First-principles data

At the MACE-MPA-0 (machine-learned potential) level, V2RuIrRh8 (space group C2/m) shows a formation enthalpy of -0.25 eV atom⁻¹.

According to HSE06, a neutral La-on-Ni antisite (site 1 of 5) in LaScNi10 (space group Pmmm) (24-atom cell) has an electronic DOS in a window of about ±0.4 eV centered on the Fermi energy of 0.326 states/eV per atom, a degree of spin polarisation around E_F of -4.64 %, a total spin moment per cell of 5.914 Bohr magnetons and a largest on-site spin moment of 0.765 Bohr magnetons.

At the HSE06 level, Pb5SSe2Te2 (space group C2/m, No. 12) (remark: doubtful: it includes the strain energy of another functional's geometry) shows a formation enthalpy of -0.53 eV atom⁻¹.

At the PET-OMat-S (machine-learned potential) level, ZrInSeS (space group R3m, No. 160) shows a polycrystalline shear modulus in the Voigt-Reuss-Hill approximation of 15.40 GPa, an aggregate Young's modulus Y (VRH) of 39.37 GPa, an elastic stiffness constant C11 of 85.74 GPa, an elastic stiffness constant C12 of 24.76 GPa, an elastic stiffness constant C13 of 11.34 GPa and an elastic stiffness constant C33 of 33.20 GPa.

According to optB88-vdW, carbon incorporated on the boron sublattice in Sc2Rh5CuB2 (space group P4/mbm, No. 127) (1-in-8 replacement) has an electronic DOS in a window of about ±0.4 eV centered on the Fermi energy of 0.485 states/eV per atom.

According to HISS+SOC, the (11-20) surface of K5AuP2 (space group R-3m) (11.1 Å film) has an IP of 2.44 eV.

According to PBEsol, Be2HgZnS4 (space group Cm) has a lowest zone-center optical phonon frequency (negative if imaginary) of 37.62 1/cm.

According to r2SCAN, a neutral platinum-site vacancy in ZrPtSe2Te2 (space group P-3m1, No. 164) (24-atom supercell, elemental reference states) (remark: doubtful: it includes the strain energy of another functional's geometry) has a formation enthalpy of 2.76 eV.

According to r2SCAN, Na2LaSbTeS3 (space group Pm, No. 6) has a formation enthalpy of -1.36 eV atom⁻¹.

At the rVV10 level, a nanosheet of Ti2VSn2S10 (space group C2/m, No. 12) (1L) shows an electronic DOS in a window of about ±0.2 eV centered on the Fermi energy of 0.247 states/eV per atom, a degree of spin polarisation around E_F of 93.06 % and a largest on-site spin moment of 0.937 Bohr magnetons.

At the GW (G0W0 from r²SCAN) level, LiH2N (space group C2/c, No. 15) shows a calculated minimum direct band gap of 5.239 eV.

According to r2SCAN, the (110) surface of Hf5Mn4Ru (space group P4/mmm) (4.4 Å film) has a mean NN distance of 2.632 Å, a separation of the film's two opposite outermost atomic planes of 2.643 Å and a minimum distance between any two atoms of 2.608 Å.

At the HSE06 level, Hg substituting for Au in Mg3Au2Zn (space group P4/mmm) (1 in 16) shows an electronic DOS in a window of about ±0.4 eV centered on the Fermi energy of 0.261 states/eV per atom.

At the HSE06 level, copper incorporated on the aluminum sublattice in Co2FeAl (space group Fm-3m, No. 225) (1-in-8 replacement) shows an electronic DOS in a window of about ±0.4 eV centered on the Fermi energy of 0.200 states/eV per atom, a degree of spin polarisation around E_F of 24.25 %, a total spin moment per cell of 44 Bohr magnetons and a largest on-site spin moment of 3.177 Bohr magnetons.

At the LDA level, the (110) GaAl2P3 surface (space group Cmc21, No. 36) (t_film = 7.6 Å) (remark: doubtful: it includes the strain energy of another functional's geometry) shows a surface energy per unit area of 1.01 J/m^2.

At the HSE06 level, a neutral Ti-on-Mg antisite in Mg2TiSn (space group P4/mmm) (32-atom cell, from the pure elements) (remark: doubtful: it includes the strain energy of another functional's geometry) shows a formation enthalpy of -0.16 eV.

According to r²SCAN+SOC, a neutral tungsten-site vacancy in TaWMoP3 (space group R3, No. 146) (24-atom supercell, elemental reference states) (remark: doubtful: it includes the strain energy of another functional's geometry) has a formation enthalpy of 1.57 eV.

According to sX-LDA, a (101) film of BaCaAsF (about 8 Å thick (on the ordered crystal's own axes)) has an IP of 3.73 eV.

According to HISS, the (001) Ni2Cu surface (space group I41/amd, No. 141) (t_film = 5.2 Å) (remark: doubtful: it includes the strain energy of another functional's geometry) has a surface energy per unit area of 0.65 J/m^2.

According to r2SCAN, the (10-10) Sc3Ru2NiSn3 surface (space group P-62m, No. 189) (t_film = 6.4 Å) has an electron work function of 3.82 eV.

At the TM level, FeOs3In12 (space group Amm2, No. 38) shows a threshold energy for strong absorption (10 per micrometer) of 0.899 eV, a 589 nm reflectivity of 48.70 %, an optical constant n at 589 nm of 4.888, a k (589 nm) of 1.856, an optical constant n at 193 nm of 0.800 and a k (193 nm) of 2.449.

According to SevenNet-l3i5 (machine-learned potential), indium incorporated on the calcium sublattice (site 3 of 3) in Ca3Gd4O9 (space group R3, No. 146) (1-in-6 replacement) has a substitution energy E_sub of 3.86 eV.

At the PBEsol level, the (110) MnCu3Al4 surface (space group P4/mmm, No. 123) (t_film = 10.3 Å) shows a surface energy per unit area of 1.34 J/m^2.

According to PBEsol, Ag20FeCu11 (space group I4mm, No. 107) has an electronic DOS in a window of about ±0.4 eV centered on the Fermi energy of 0.367 states/eV per atom, a degree of spin polarisation around E_F of -23.15 % and a largest on-site spin moment of 2.832 Bohr magnetons.